Calculated properties

formula & symmetry & system & method & remark & substitution energy [eV] \\
\hline
GaBPSb & Cm & Se substituting for P (next to 1 B), 1 in 6 & hybrid DFT (HSE06) & doubtful: it includes the strain energy of another functional's geometry & 1.23 \\